When Pb₂HfTaO₆ [P4/mmm] (biaxial ε∥ = +0.5%, (001) plane) is calculated with PET-OMAD-S (machine-learned potential), the strain energy per atom is 0.795 meV atom⁻¹ and the half-trace of the in-plane stress tensor (compression negative) is 1.869 GPa.

We ran PBEsol on Ru4RhCo3 [Pmm2] (+2% biaxial strain in the (001) plane) (remark: doubtful) and found that its strain energy per atom is 16.13 meV atom⁻¹.

When Sr₃HfTi₂O₉ [P4/mmm] (+6.75% shear, axes [100] and [001]) is calculated with r2SCAN (remark: doubtful: the cells may differ in a second way, such as a distortion that only some of them made, so their differences needn't come from the stated change), the strain energy per atom is 17.51 meV atom⁻¹.

We ran PET-MAD-S 1.6 (machine-learned potential) on orthorhombic La-123 (biaxial ε∥ = -1%, (001) plane) and found that its strain energy per atom is 2.341 meV atom⁻¹ and its half-trace of the in-plane stress tensor (compression negative) is -2.844 GPa.